Computed values

ordered BaIn$_{2.5}$Ga$_{1.5}$ (P-4m2, #115), neutral native Ga interstitial, 30-site supercell, all Δμ = 0 relative to the elemental phases by HSE06 (remark: doubtful: it includes the strain energy of another functional's geometry) => formation energy 1.8 eV
GeKLaS$_4$ (P2$_1$, #4), neutral Ge-on-S antisite defect (site 4 of 4), 28-site supercell, all Δμ = 0 relative to the elemental phases by r²SCAN => formation energy 4.0 eV
MgZn3Se3Te (Amm2), neutral Mg vacancy, 32-atom cell, from the pure elements by PBEsol => formation energy 4.2 eV
Ba$_3$Bi$_2$Na$_3$P (P31m, #157), neutral native P interstitial, 27-site supercell, all Δμ = 0 relative to the elemental phases by r²SCAN => formation energy 0.2 eV
AgSn2GeAs4 (I-42m), neutral Ge-on-Sn antisite, 32-atom cell, from the pure elements by HSE06 (remark: doubtful: it includes the strain energy of another functional's geometry) => formation energy 0.2 eV
scandium indium gallium nitride ScInGaN$_3$ (C2/m, #12), neutral H interstitial defect, 24-site supercell, all Δμ = 0 relative to the elemental phases by r²SCAN => formation energy 2.0 eV
Hf2VSnS8 (P2/m), neutral Hf vacancy, 36-atom cell, from the pure elements by HSE06+D3(BJ) (remark: doubtful: it includes the strain energy of another functional's geometry) => formation energy 10.1 eV
ordered In$_{0.8}$Ga$_{0.2}$N (R3m, #160), neutral N vacancy (site 3 of 5), 30-site supercell, all Δμ = 0 relative to the elemental phases by r²SCAN => formation energy 1.7 eV
intermetallic Hf$_2$Pt$_3$Ni$_3$ (P6$_3$/mmc, #194), neutral Pt-on-Hf antisite defect (site 2 of 2), 48-site supercell, all Δμ = 0 relative to the elemental phases by SevenNet-0 (machine-learned potential) => formation energy 2.6 eV
MgCdZn2O4 (P-42m), neutral Cd-on-Zn antisite, 32-atom cell, from the pure elements by r2SCAN+D3(BJ) => formation energy 1.0 eV
ordered Ge$_{0.4}$Si$_{0.6}$ (I-4m2, #119), neutral native Si interstitial, Ge-rich case, periodic cell with 30 atoms by PBEsol => formation energy 3.1 eV
ordered TiTa$_{0.5}$Nb$_{0.5}$Co$_6$ (P4/mmm, #123), neutral Co vacancy (next to 8 Co, 2 Ta and 2 Ti), 32-site supercell, all Δμ = 0 relative to the elemental phases by MS1 (remark: doubtful: it includes the strain energy of another functional's geometry) => formation energy 1.6 eV